First-principles data

We ran HSE06+SOC on free holes in monoclinic Zn2GeSiN4 (P21) and found that its maximum power factor divided by relaxation time at 300 K is 29 ×10¹⁰ W/(m K² s), its maximum power factor divided by relaxation time at 600 K is 51 ×10¹⁰ W/(m K² s) and its maximum power factor divided by relaxation time at 900 K is 57 ×10¹⁰ W/(m K² s).